Computed values

Crystal  Symmetry  Case  Theory  Remark  v_F (Fermi-surface average) [×10⁵ m/s]
Zr2CS MAX phase  P63/mmc  r2SCAN structure  LAK  -  6.44
orthorhombic FeAl6  Cmcm, no. 63  r²SCAN meta-GGA geometry, axes labelled c, a, b from longest to shortest  HSE06  -  6.13
face-centered tetragonal indium metal  -  r2SCAN-relaxed structure  GGA-PBEsol  -  16.1
orthorhombic Ba2Bi3  Immm, no. 71  r2SCAN-optimized geometry with lattice parameters a < b < c  r2SCAN + spin-orbit coupling  without dispersion, so weakly bound layers or chains may lie too far apart  6.85